| Compound | Space group | System | Theory | Energy in LDA above the mixture of its competing phases [meV per atom] |
|---|---|---|---|---|
| Ta4AlC3 | P63/mmc | compare: mixture | LDA against the same mixture relaxed again | 1 |
| As1 Cr1 Ti1 | P-62m | compare: mixture | LDA against the same mixture relaxed again | 3 |
| Zr$_{2}$CS MAX phase | P6$_{3}$/mmc | compare: mixture | LDA against the same mixture relaxed again | -62 |
| N6 Ti5 Zr1 | C2/m | compare: mixture | LDA against the same mixture relaxed again | 39 |
| B1 Ta4 Zn1 | P4/mcc | compare: mixture | LDA against the same mixture relaxed again | 12 |
| Ge1 O4 Ti1 | I4$_{1}$md | compare: mixture | LDA against the same mixture relaxed again | 51 |
| Be1 Ge1 P2 | I-42d | compare: mixture | LDA against the same mixture relaxed again | -25 |
| HgCo2S4 | Fd-3m | compare: mixture | LDA against the same mixture relaxed again | 24 |
| Ni3In2Se2 | R-3m | compare: mixture | LDA against the same mixture relaxed again | -94 |